Computed values

According to DFT (r2SCAN), W guest atoms at the symmetric (11$\bar{2}$4)[1$\bar{1}$00] tilt boundary of hcp Ru (solute in place of Ru, solute density per area 3.1 nm⁻²) has a minimum W-Ru internuclear distance of 2.60 Å, a net Bader charge of the W solute atom of 0.89 e and an extra boundary-normal displacement of the grains compared with the clean boundary (positive = expansion) of 0.02 Å.